{"formula": "Bi4InMg5", "sg": "C2/m, monoclinic", "xc": "r2SCAN+rVV10", "permittivity at 633 nm (ε1)": 18, "permittivity at 633 nm (ε2)": 26}
{"formula": "BaPt2Sb2", "sg": "P4/nmm, tetragonal", "xc": "r2SCAN meta-GGA", "permittivity at 633 nm (ε1)": -3.3, "permittivity at 633 nm (ε2)": 13}
{"formula": "Ag2InZn", "sg": "P4mm, tetragonal", "xc": "r2SCAN meta-GGA", "permittivity at 633 nm (ε1)": -17, "permittivity at 633 nm (ε2)": 17}
{"formula": "CuRhY", "sg": "P-6m2, hexagonal", "xc": "r2SCAN meta-GGA", "permittivity at 633 nm (ε1)": 1.7, "permittivity at 633 nm (ε2)": 26}
{"formula": "Ca2RhGa2", "sg": "C2/m", "xc": "r2SCAN meta-GGA", "permittivity at 633 nm (ε1)": -4.9, "permittivity at 633 nm (ε2)": 16}
{"formula": "IrMg3Rh2Sn3", "sg": "P-62m, hexagonal", "xc": "r2SCAN meta-GGA", "permittivity at 633 nm (ε1)": 0.76, "permittivity at 633 nm (ε2)": 15}
{"formula": "Ru5Si2ZnZr2", "sg": "P4/mbm, tetragonal", "xc": "r2SCAN meta-GGA", "permittivity at 633 nm (ε1)": 10, "permittivity at 633 nm (ε2)": 24}
{"formula": "Mg3Sc", "sg": "P6_3/mmc, hexagonal", "xc": "r2SCAN meta-GGA", "permittivity at 633 nm (ε1)": -10, "permittivity at 633 nm (ε2)": 15}
{"formula": "Sr4Ge5Si2", "sg": "P2/m", "xc": "r2SCAN meta-GGA", "permittivity at 633 nm (ε1)": 0.60, "permittivity at 633 nm (ε2)": 16}
{"formula": "Sr2Au3Zn4Sn", "sg": "P-4m2", "xc": "r2SCAN meta-GGA", "permittivity at 633 nm (ε1)": -12, "permittivity at 633 nm (ε2)": 22}
{"formula": "CaGe2Ir", "sg": "Immm, orthorhombic", "xc": "r2SCAN meta-GGA", "permittivity at 633 nm (ε1)": -1.9, "permittivity at 633 nm (ε2)": 14}
{"formula": "AgSr2Zn", "sg": "P2_1/m, monoclinic", "xc": "r2SCAN meta-GGA", "permittivity at 633 nm (ε1)": -9.4, "permittivity at 633 nm (ε2)": 8.2}
{"formula": "CuSiSr", "sg": "P-6m2, hexagonal", "xc": "r2SCAN meta-GGA", "permittivity at 633 nm (ε1)": -5.7, "permittivity at 633 nm (ε2)": 7.4}
{"formula": "BaY4Zn5", "sg": "P4/mmm, tetragonal", "xc": "r2SCAN meta-GGA", "permittivity at 633 nm (ε1)": 0.15, "permittivity at 633 nm (ε2)": 18}
{"formula": "AlCuZr", "sg": "P-62m, hexagonal", "xc": "r2SCAN meta-GGA", "permittivity at 633 nm (ε1)": 2.2, "permittivity at 633 nm (ε2)": 24}
{"formula": "Fe3Ni", "sg": "Immm, orthorhombic", "xc": "r2SCAN meta-GGA", "permittivity at 633 nm (ε1)": -5.3, "permittivity at 633 nm (ε2)": 16}